crystal & case & theory & remark & result \\
\hline
gaseous Mo(NH2)2 & name: diamidomolybdenum & B2GP-PLYP-D3(BJ)//ωB97X-D3(BJ) & not checked against measurements & IE_v 7.21 eV; first adiabatic ionization energy 6.80 eV \\
nitrided SiO₂ layer on (110)-oriented Si & Si atom (bonded to 3 O at 1.61 to 1.64 Å and 1 Si at 2.39 Å; 1.5 Å into the amorphous SiO2 from the interface) in a stack & HSE06 ΔSCF & atoms' shifts narrowly missed their lab check; one small model of the interface; the frozen core made Si's shifts 12% too large in test molecules; includes this model's interface dipole & EB − ⟨EB⟩ for Si 2p (average taken inside the Si layer) 2.56 eV \\
isolated neutral H–Zn atom pair & lowest electronic state located, positive if the negative end points away from Zn & scalar-relativistic r2SCAN & - & dipole moment at R = 0.6 Å -0.68 D; dipole moment at R = 0.7 Å -0.74 D; dipole moment at R = 0.8 Å -0.74 D; dipole moment at R = 0.9 Å -0.67 D; dipole moment at R = 1 Å -0.57 D; dipole moment at R = 1.1 Å -0.43 D \\
intermediate of the gas-phase ligand exchange WH2Cp2 + AlCl3 → WH2CpCl + AlCpCl2 & on the singlet surface, new bonds made with the old ones still present & ωB97X-D3(BJ) & - & Al-C bond distance (bond that forms during the reaction) 1.95 angstrom; Mayer bond order of the Al–C bond formed in the reaction 0.96 \\
PbZrO₃ (perovskite) & monodomain R3c crystal, stress-free lattice, a ≤ b ≤ c in the pseudocubic frame, fixed-strain values at 0 K & PBEsol & not checked against measurements; the cell is polar, so this may be a frozen ferroelectric's response & ΔD/(ε0 ΔE) along c between E = ±1 MV/cm 75.0; ΔPc at 1 MV/cm (E ∥ c, stiffer sense) 5.43 μC/cm2; U_stored (1 MV/cm, E ∥ c, stiffer polarity) 2.63 J/cm³; electric polarisation induced by a 1 MV/cm field in the more polarisable sense of the c axis 7.67 μC/cm2; stored energy density at 1 MV/cm along c (softer field polarity) 4.14 J/cm³ \\
CH3CH(CH3)NC(CH3)NC(CH3)CH3 adsorbed on Cu(111) & - & rev-vdW-DF2 & this method missed its lab check on binding energies & harmonic-oscillator adsorption free energy at 10 Pa, 200 °C 0.52 eV; harmonic-oscillator adsorption free energy at 10 Pa, 300 °C 0.84 eV; harmonic-oscillator adsorption free energy at 10 Pa, 400 °C 1.16 eV \\
diffusion of the Co self-interstitial along the coincidence interface of Si-terminated CoSi2(111) with Ti(0001) & 7:12 lattice match, 10.9° rotation, strains of -2.2% and -2.2% in Ti & PBEsol & the same calculation in r2SCAN missed its lab check; an idealized interface; the defect probably lies lower away from the interface; not relaxed in its magnetic state; the interface was relaxed in a higher electronic state & [1̄01] migration barrier 2.68 eV; [12̄1] migration barrier 2.68 eV; excess migration barrier over bulk for the easiest direction 0.10 eV; migration barrier in the easiest direction minus the bulk's, plus the segregation energy 0.11 eV \\
dissociative attachment process e + WOCl₄(C₂H₄) → O⁻ + WCl₄(C₂H₄) in the gas phase & - & B2GP-PLYP-D3(BJ)//ωB97X-D3(BJ) & not checked against measurements; a ground state's spin is unsure & Eth (thermochemical, 0 K) 4.60 eV \\
grain-boundary diffusion of Ru vacancies along the Σ3 (111)[11̄0] symmetric tilt boundary of CsCl-type RuAl & - & PBEsol & not checked against measurements & [11̄0] migration barrier 2.17 eV; [112̄] migration barrier 2.17 eV; excess migration barrier over bulk for the easiest direction -0.02 eV; migration barrier in the easiest direction minus the bulk's, plus the segregation energy -0.80 eV \\
bare Ru(0001) versus amorphous SiO2 with 4.1 OH per nm² & initial uptake of tricarbonyl(2,3-dimethylbutadiene)ruthenium after the inhibitor butylphosphonic acid (100 Pa; a full layer wherever it stays), precursor at 10 Pa & transition-state theory on rev-vdW-DF2//r2SCAN+rVV10 (no better than guessing on published processes) & this method missed its lab check on sticking probabilities; first steps on ideal surfaces, not a film's selectivity; one patch of a glass that a learned potential made; the slab has a lower form; this approach missed its lab check on selectivity; uptake on Ru(0001) is rough; uptake on SiO2 may be too high & log10 of the Ru(0001)/SiO₂ uptake rate ratio at 150 °C -55.1; log10 of the Ru(0001)/SiO₂ uptake rate ratio at 250 °C -44.9 \\
reaction TiI4* + SiI3* → TiI3* + SiI4* on Si-terminated C49-TiSi2(021) (axes a < c < b) & - & harmonic transition-state theory on RPBE//rev-vdW-DF2 & close to its periodic image, so may depend on the cell's size; further bonds break past the saddle & common logarithm of the rate constant of the back reaction in s⁻¹ per site, at 300 °C and unit coverages 9.1 \\
orthorhombic Hf₀.₅Zr₀.₅O₂ MIM structure with W(001) electrodes & O atom (bonded to 2 Zr at 2.11 to 2.25 Å and 2 Hf at 2.21 to 2.34 Å; 4.3 Å into the orthorhombic Hf0.5Zr0.5O2 from the electrode's outer plane that the polarization points away from) in a stack & LAK ΔSCF on r2SCAN geometries & atoms' shifts narrowly missed their lab check; one small model of the interface; the oxide's binding energies are probably too high & O 1s XPS peak position in binding energy (EF = 0, calibrated to one measured peak) 531.09 eV \\